trigonal NbSiC2 [P3m1] by PBEsol => lattice parameter a 3.196 Å, lattice parameter c 10.94 Å, D_calc 4.977 g/cc, mean distance to the closest neighbouring atom 1.962 Å, shortest Nb–X distance (X in the first shell) 2.015 Å, longest Nb–neighbour distance in the first coordination sphere 2.169 Å
tetragonal ordered In0.5Al0.5P [P-4m2], under biaxial strain of -0.5% in the (001) plane by PBEsol => lattice parameter a 3.990 Å, lattice parameter c 5.693 Å, D_calc 3.733 g/cc, mean distance to the closest neighbouring atom 2.417 Å, shortest Al–X distance (X in the first shell) 2.381 Å, longest Al–neighbour distance in the first coordination sphere 2.381 Å
MnFeSSe, sheet, +2.4% uniaxial strain in its plane, at right angles to a shortest lattice vector by PBEsol (remark: doubtful) => lattice parameter a 3.625 Å, lattice constant b 3.732 Å, mean distance to the closest neighbouring atom 2.246 Å, out-of-plane distance between the outermost atoms 2.695 Å, shortest S–X distance (X in the first shell) 2.209 Å, longest S–neighbour distance in the first coordination sphere 2.213 Å
rhombohedral LiAgO [R3m] by PBE => lattice parameter a 3.231 Å, lattice parameter c 49.01 Å, D_calc 5.884 g/cc, mean distance to the closest neighbouring atom 2.109 Å, d_min(Ag–any atom) 2.141 Å
monoclinic HfZr2Se6 [C2/m] by PBE+D3(BJ) => lattice parameter a 19.36 Å, lattice constant b 3.739 Å, lattice parameter c 6.049 Å, D_calc 6.331 g/cc, mean distance to the closest neighbouring atom 2.674 Å, cell angle beta (conventional cell) 90.07 °
monoclinic Mg5ZnO6 [C2/m], under biaxial strain of -2% in the (001) plane by PBE => lattice parameter a 12.87 Å, lattice constant b 2.957 Å, lattice parameter c 6.082 Å, D_calc 4.168 g/cc, mean distance to the closest neighbouring atom 2.086 Å, shortest Mg–X distance (X in the first shell) 2.080 Å
rhombohedral ordered In0.5Ga0.5As [R-3m], under biaxial strain of +0.8% in the (0001) plane by PBE => lattice parameter a 3.976 Å, lattice parameter c 19.08 Å, D_calc 6.375 g/cc, mean distance to the closest neighbouring atom 2.754 Å, shortest As–X distance (X in the first shell) 2.713 Å, longest As–neighbour distance in the first coordination sphere 2.877 Å
monoclinic RuO4 [C2/c], at a pressure of 6 GPa by r²SCAN+D3(BJ) => lattice parameter a 8.634 Å, lattice constant b 4.025 Å, lattice parameter c 7.780 Å, D_calc 4.540 g/cc, ΔV/V -17.02 %; vs lab value: RuO4 (monoclinic, C2/c) at ambient pressure: density 3.29 g/cm³ (298 K)
cubic ordered Li2Se0.25S0.75 [Pm-3m] by PBE => lattice parameter a 5.778 Å, D_calc 1.986 g/cc, mean distance to the closest neighbouring atom 2.493 Å
rhombohedral Co3Sn2 [R-3m], under biaxial strain of +1.5% in the (0001) plane by PBEsol => lattice parameter a 5.289 Å, lattice parameter c 18.57 Å, D_calc 9.173 g/cc, mean distance to the closest neighbouring atom 2.550 Å, shortest Co–X distance (X in the first shell) 2.517 Å, longest Co–neighbour distance in the first coordination sphere 2.735 Å
monoclinic ZrMo2SnS8 [P2] by rev-vdW-DF2 => lattice parameter a 5.733 Å, lattice constant b 7.192 Å, lattice parameter c 5.868 Å, D_calc 4.518 g/cc, mean distance to the closest neighbouring atom 2.441 Å, cell angle beta (conventional cell) 90.95 °
orthorhombic ordered Sn0.5Si0.25Ge0.25O2 [Imm2] by r2SCAN => lattice parameter a 6.423 Å, lattice constant b 6.461 Å, lattice parameter c 5.992 Å, D_calc 6.226 g/cc, mean distance to the closest neighbouring atom 1.858 Å
W by LDA => lattice parameter a 3.143 Å, D_calc 19.67 g/cc, mean distance to the closest neighbouring atom 2.722 Å; vs lab value: a = 3.165 Å (cubic, 293 K, asymmetric X-ray film method), density 19.3 g/cm³ (bcc, wire)
GeBiSbTe4, two-dimensional (2D) nanosheet by PBE => lattice parameter a 4.308 Å, mean distance to the closest neighbouring atom 3.010 Å, out-of-plane distance between the outermost atoms 11.25 Å, shortest Bi–X distance (X in the first shell) 3.060 Å, longest Bi–neighbour distance in the first coordination sphere 3.273 Å
monoclinic CoPtNi6Si4 [Pm] by PBE => lattice parameter a 5.139 Å, lattice constant b 3.721 Å, lattice parameter c 7.237 Å, D_calc 8.621 g/cc, mean distance to the closest neighbouring atom 2.324 Å, cell angle beta (conventional cell) 90.31 °
tetragonal AgCuIn4 [I422], under biaxial strain of -2% in the (110) plane by PBEsol => lattice parameter a 6.784 Å, lattice parameter c 5.238 Å, D_calc 8.697 g/cc, mean distance to the closest neighbouring atom 2.789 Å, shortest Cu–X distance (X in the first shell) 2.619 Å, longest Cu–neighbour distance in the first coordination sphere 2.906 Å